First-principles data

## Rh4CoGa5 (space group P4/mmm)
PET-OMat-S (machine-learned potential) results
volume: 13.6 A^3/atom

## Ta5Mo (space group P-3m1), (10-10) surface, 4.0 Å film
GGA-PBEsol results
surface energy σ: 3.07 J m-2

## KYRuH₆ (space group F4̄3m), neutral O in an interstitial position, 36 atoms/cell
GGA-PBEsol results
theoretical max. energy gap near E_F: 1.945 eV
theoretical HOMO-LUMO gap: 1.945 eV

## SrPd₄Si₂ (space group P4₂/mnm), (001) facet, thickness t = 5.6 Å
GGA-PBEsol results
surface energy σ: 1.46 J m-2

## Ca3STe2 (space group P63/mmc), (10-10) surface, 11.0 Å film
HSE06 results
average distance from each atom to its closest neighbor: 2.931 angstrom
distance between the top and bottom atomic planes of the slab: 10.78 angstrom
shortest interatomic distance d_min: 2.770 angstrom

## V (space group Pm3̄n), (001) facet, thickness t = 8.9 Å
HSE06 results
electron work function: 4.29 eV
experimental value: V (bcc, Im-3m): work function 4.3 eV (photoelectric emission)

## TiNbGaC (space group P6̄m2), Ta-for-Nb substitution, 1 in every 8 substituted
r2SCAN+SOC results
remark: doubtful: it includes the strain energy of another functional's geometry
substitutional energy: -0.01 eV

## Ba₂SbSnP (space group P2₁/m), (100) facet, thickness t = 22.1 Å
HSE06 results
conduction band minimum below the vacuum level: 2.43 eV